compound & case & functional & density of states within about 0.2 eV of the Fermi level [states/eV per atom] & mean Fermi velocity [10⁵ m/s] & Drude plasma energy (mean over directions) [eV] & Drude plasma energy (in the basal plane) [eV] & Drude plasma energy (along c) [eV] & resistivity times mean free path, ρλ (mean over directions) [10⁻¹⁶ Ω m²] \\
\hline
AlB2-type NbB2 & +0.5% [0001] uniaxial strain & r2SCAN & 0.330 & 8.529 & 8.678 & 8.605 & 8.822 & 6.005 \\